r2SCAN meta-GGA predicts that an O atom (bonded to 4 In at 2.12 to 2.22 Å) in amorphous oxide of In and Ga in the atomic ratio 3:1 (undefected host, quenched structure no. 3) (remark: such values missed their lab check; a learned potential made the glass; the sign means little, as η is near 1) has a ¹⁷O NMR quadrupolar coupling parameter C_Q of 2.47 MHz and an asymmetry ηQ of the quadrupole coupling tensor of 0.94.

r2SCAN meta-GGA predicts that an O atom (bonded to 1 In and 2 Ga at 1.80 to 2.50 Å) in amorphous phase of In-Ga-Zn-O with 1:4:1 cation stoichiometry (undefected host, quenched structure no. 1) (remark: such values missed their lab check; a learned potential made the glass) has a ¹⁷O NMR quadrupolar coupling parameter C_Q of 5.32 MHz and an asymmetry ηQ of the quadrupole coupling tensor of 0.35.